First-principles data

Crystal; Space group; Method; Remark; Energy of mixing from Ba2HfZrO6 and Sr2HfZrO6 in the P4/mmm structure [meV/atom]
orthorhombic ordered Ba0.5Sr0.5Hf0.5Zr0.5O3; No. 47; PBEsol; doubtful: the cell and its end members may not have kept one structure; 1.493